Simulation summary

Crystal  Space group  System  Functional  Remark  Result
4H-silver  P6_3/mmc  neutral vacancy (site 1 of 2), 36-atom cell  GGA-PBEsol  doubtful  density of states within about 0.4 eV of the Fermi level 0.294 states/eV per atom
VSnS2Se2  C2/m  -  GGA-PBE  -  magnetic moment 0.1 μB/atom
Mg2SSe  Cm  neutral Mg vacancy (site 6 of 6), 36-atom cell, from the pure elements  GGA-PBEsol  -  formation energy 5.0 eV
NiCuAl3  P-3m1  substitutional Au on the Cu site, 1 in 6  PET-OMat-S (machine-learned potential)  -  substitution energy -0.2 eV
VPBr  P3m1  sheet, 1 layer  LDA  doubtful: it includes the strain energy of another functional's geometry  formation energy -0.4 eV/atom
KLiTa2O6  R3  neutral O monovacancy (3-fold site), 30-atom cell  GGA-PBE  doubtful: the moment doesn't fit the electron count, so bands are partly filled on this k-mesh  net spin moment of the cell 0.926 μB; largest spin moment on one atom 0.448 μB
K2PtH4(100) surface  I4/mmm  8.5 Å film  PET-OMat-S (machine-learned potential)  -  surface energy 0.2 J/m2
SnGe2SiO8  C2  -  GGA-PBE  -  density 3.546 g/cm³; mean distance to the nearest neighbour 1.728 Å; lattice constant a 7.253 Å; lattice constant b 7.215 Å; lattice constant c 7.517 Å; β of the conventional cell 90.06 °